Computed values

DFT (PBEsol) predicts that Sr3GaO (strontium gallium oxide) (Pm-3m) has a bulk modulus B0 of 43 GPa.
PET-OMat-S (machine-learned potential) predicts that PbCdSn2Te3Se (Pmmm) has a bulk modulus B0 of 42 GPa.
DFT (PBEsol) predicts that intermetallic NbMo2Pt (Ama2) has a bulk modulus B0 of 262 GPa.
PET-OMAD-S (machine-learned potential) predicts that Cu3SbTe3Se (Cm) has a bulk modulus B0 of 58 GPa.